r2SCAN+rVV10 run on amorphous GeS2, reaction S-S + HCl → S-Cl + H-S of one molecule with one S-S bond, at one 2.05 Å bond picked for a low transition state, with the attacked S bonded to 1 S and 1 Ge, and the leaving S to 1 S and 1 Ge at an angle of 100° to the bond, at the transition state (remark: a learned potential made the glass; the highest of 2 saddles; the attacked bond doesn't fully break) finished: Bader charge of the attacked S = -0.17 e, Bader charge of the leaving S = -0.04 e, Bader charge of the molecule's Cl = -0.55 e, Bader charge of the transferred H = 0.05 e